First-principles data

r²SCAN molecular dynamics predicts that the recoil ejection of AlF from the surface of AlN(0001), with NH2 on three in four of the top Al atoms and NH3 on the rest, then modified (NH2 replaced by F: 1.0 per nm²) (kick along the outward normal to the group AlF as a whole, which has 3 Al-N bonds to the surface and whose Al lies 2.52 Å below the highest atom, 1.00 nm² cell at 0 K, one trajectory after a recoil of 15.69 eV, the departing fragment being the kicked atoms with any ligands that hung on them, less any that have broken away) (remark: may be off, as the trajectory didn't conserve energy well) has a magnetic moment within the departing fragment's atomic spheres at 90.61 fs of 0.25 Bohr magnetons, a magnetic moment within the departing fragment's atomic spheres at 175.72 fs of 0.00 Bohr magnetons, a magnetic moment within the departing fragment's atomic spheres at 211.72 fs of 0.00 Bohr magnetons, a magnetic moment within the departing fragment's atomic spheres at 236.56 fs of 0.00 Bohr magnetons and a magnetic moment within the departing fragment's atomic spheres at 265.68 fs of 0.00 Bohr magnetons.

r²SCAN molecular dynamics gives the recoil ejection of Hf from the surface of hydroxylated m-HfO2(-111) (terminal OH: 2.3 nm⁻², bridging OH: 2.3 nm⁻²) with 3.1 nm⁻² Cl replacing OH (kick along the outward normal to the Hf atom, which has 5 Hf-O and 2 Hf-Cl bonds to the surface and lies 1.83 Å below the highest atom, 1.31 nm² cell at 0 K, one trajectory after a recoil of 20.13 eV, the departing fragment being the kicked atoms with any ligands that hung on them, less any that have broken away) a magnetic moment within the departing fragment's atomic spheres at 11.8 fs of 0.00 Bohr magnetons, a magnetic moment within the departing fragment's atomic spheres at 23.8 fs of 0.00 Bohr magnetons, a magnetic moment within the departing fragment's atomic spheres at 37.3 fs of 0.00 Bohr magnetons, a magnetic moment within the departing fragment's atomic spheres at 53.8 fs of 0.00 Bohr magnetons, a magnetic moment within the departing fragment's atomic spheres at 74.8 fs of 0.00 Bohr magnetons and a magnetic moment within the departing fragment's atomic spheres at 104.8 fs of 0.00 Bohr magnetons.

r²SCAN molecular dynamics gives the recoil ejection of AlF from the surface of fluorinated α-Al2O3(0001) with 5.1 terminal F and 5.1 bridging F per nm² (kick along the outward normal to the group AlF as a whole with ligands that it shared with its neighbours, which has 5 Al-O and 2 F-Al bonds to the surface and whose Al lies 3.24 Å below the highest atom, 1.37 nm² cell at 0 K, one trajectory after a recoil of 33.07 eV, the departing fragment being the kicked atoms with any ligands that hung on them, less any that have broken away) a magnetic moment within the departing fragment's atomic spheres at 124.87 fs of 0.23 Bohr magnetons and a magnetic moment within the departing fragment's atomic spheres at 152.17 fs of 0.30 Bohr magnetons.

r²SCAN molecular dynamics gives the recoil ejection of MoN from the surface of (110) surface of molybdenum, initially bare, with 7.2 nitrogen atoms added per square nanometer (kick along the outward normal to the group MoN as a whole with ligands that it shared with its neighbours, which has 10 Mo-Mo, 1 Mo-N and 2 N-Mo bonds to the surface and whose Mo lies 1.01 Å below the highest atom, 0.84 nm² cell at 0 K, one trajectory after a recoil of 16.71 eV, the departing fragment being the kicked atoms with any ligands that hung on them, less any that have broken away) a magnetic moment within the departing fragment's atomic spheres at 92.17 fs of 3.83 Bohr magnetons, a magnetic moment within the departing fragment's atomic spheres at 111.72 fs of 4.09 Bohr magnetons, a magnetic moment within the departing fragment's atomic spheres at 132.5 fs of 4.48 Bohr magnetons and a magnetic moment within the departing fragment's atomic spheres at 151.83 fs of 3.95 Bohr magnetons.